Calculated properties

MACE-MPA-0 (machine-learned potential) gives tetragonal Pt-Ni-Ag compound Pt5NiAg4 (P4/mmm, tetragonal) a heat of formation of 0.02 eV per atom.
r²SCAN predicts that monoclinic Ti-Co-Ag-In compound Ti4Co2AgIn4 (P2/m, monoclinic) has a heat of formation of -0.26 eV per atom.
BEEF-vdW gives monoclinic indium aluminum phosphide In5AlP6 (Pm, monoclinic) a heat of formation of -0.28 eV per atom.
rVV10 gives As4Te2S (R-3m) a heat of formation of -0.04 eV per atom.
PBEsol predicts that tetragonal calcium silver telluride CaAgTe2 (P4/mmm, tetragonal) has a heat of formation of -0.70 eV per atom.
LAK gives tetragonal sodium lithium chromium oxide NaLiCrO4 (I-4, tetragonal) (remark: doubtful: it includes the strain energy of another functional's geometry) a heat of formation of -2.04 eV per atom.
PBEsol gives tetragonal Sc-Pt-Au compound Sc3PtAu2 (P4/mmm, tetragonal) a heat of formation of -0.95 eV per atom.
PBEsol predicts that rhombohedral zirconium bismuth arsenide Zr2BiAs (R-3m, rhombohedral) has a heat of formation of -0.80 eV per atom.
LDA predicts that orthorhombic Ir-Co-Ni compound IrCo3Ni2 (Amm2, orthorhombic) (remark: doubtful: it includes the strain energy of another functional's geometry) has a heat of formation of 0.06 eV per atom.
PBEsol predicts that tetragonal SrCaFeGeO6 (P4/nmm, tetragonal) has a heat of formation of -2.20 eV per atom.
PET-OMat-S (machine-learned potential) predicts that Au5AgSb (P4/mmm) has a heat of formation of 0.00 eV per atom.
PBEsol gives tetragonal Zn2OSe (P4/nmm, tetragonal) a heat of formation of -0.84 eV per atom.
SCAN+rVV10 gives monoclinic Hf3Sn5C4S2O2 (Pm, monoclinic) (remark: doubtful: it includes the strain energy of another functional's geometry) a heat of formation of -0.47 eV per atom.
PBEsol predicts that rhombohedral Cu3NbSeTe3 (R3m, rhombohedral) has a heat of formation of -0.31 eV per atom.
WC predicts that Pb2Ca2Sb2Se (I4/mmm) has a heat of formation of -0.59 eV per atom.
r²SCAN predicts that InGaB2As4 (Cm) has a heat of formation of -0.06 eV per atom.